Calculated properties

crystal & symmetry & case & functional & result \\
\hline
tetragonal K2BaGa4Si8Te24 & No. 89 & - & r²SCAN+rVV10 & magnetization M 0.00 μB per atom \\
CuI & P-3m1 & (0001) surface & r²SCAN+D4 & γ_surf 0.11 J/m^2 \\
tetragonal Sm2Zr2O5SeS & No. 129 & - & r2SCAN meta-GGA & formation energy per atom -3.33 eV per atom \\
monoclinic Ba8MnFe3S16 & No. 6 & - & r²SCAN+rVV10 & modulus of rigidity 20 GPa; Young modulus 52 GPa \\
monoclinic Cs6GaSb3 & No. 11 & - & r²SCAN+rVV10 & modulus of rigidity 9 GPa; Young modulus 23 GPa \\
Ba2BiInS5 & Cmc21 & (010) surface & r²SCAN+rVV10 & γ_surf 0.61 J/m^2 \\
monoclinic PtSeO3 & No. 11 & - & HSE06+D3 & magnetization M 0.00 μB per atom \\
CoTe & P4/nmm & (001) surface & r²SCAN+rVV10 & γ_surf 0.26 J/m^2 \\
triclinic Bi8Ge3O18 & No. 1 & - & r2SCAN meta-GGA & mass density 7.80 g cm⁻³; E_compound − E_competing phases 94 meV/atom; cohesive energy per atom 4.20 eV per atom \\
orthorhombic Sc7W3O20 & No. 18 & - & r²SCAN+U & calculated electronic band gap 0.88 eV \\
orthorhombic Mn2Co2NiGeSb & No. 31 & - & r2SCAN meta-GGA & bulk modulus K 145 GPa \\
tetragonal K2ThOs4Si2P2 & No. 139 & - & r2SCAN meta-GGA & mass density 9.14 g cm⁻³; cohesive energy per atom 5.68 eV per atom; density of states at the Fermi level 0.401 per eV per atom \\
Sc2HfNbC2N2 & Cmmm & - & r2SCAN meta-GGA & mass density 7.42 g cm⁻³; E_compound − E_competing phases 48 meV/atom; cohesive energy per atom 7.19 eV per atom; density of states at the Fermi level 0.18 per eV per atom \\
HfMo2O6 & P21/c & - & r2SCAN meta-GGA & modulus of rigidity 122 GPa; Young modulus 317 GPa \\
CsNa3C24 & P-6m2 & - & r2SCAN meta-GGA & formation energy per atom 0.02 eV per atom \\
orthorhombic ordered Hf7.5Ti3.5W0.5Mo0.5O24 & No. 35 & - & r²SCANh & formation energy per atom -3.49 eV per atom \\